{"compound": "molybdenum", "space_group": "Im-3m", "system": "substitutional Cu-Cu pair on Mo sites, 108-site supercell, pair separation 4.44 Å, lattice-site separation 4.46 Å, 2 common host neighbors", "method": "RPBE on rescaled r2SCAN geometries", "remark": "the same calculation in r2SCAN missed its lab check on indium's pairs in Cu and Ag", "pair binding energy (positive when binding is favorable) [eV]": 0.004}
{"compound": "elemental ruthenium", "space_group": "P63/mmc", "system": "pair of carbon and nitrogen interstitials, 96-site supercell, C–N distance 2.68 Å, 2 shared host neighbors, C coordinated by 6 Ru and N by 6 Ru", "method": "RPBE on rescaled r2SCAN geometries", "remark": "not checked against measurements", "pair binding energy (positive when binding is favorable) [eV]": -0.341}
{"compound": "Cu", "space_group": "Fm-3m", "system": "Co-F pair (Co on Cu's site and F on Cu's site), 108-site supercell", "method": "r2SCAN", "remark": "this method missed its lab check on indium's pairs in Cu and Ag; a lower filling of the d orbitals may be missing", "maximum binding energy among the configurations examined (attraction positive) [eV]": 0.065}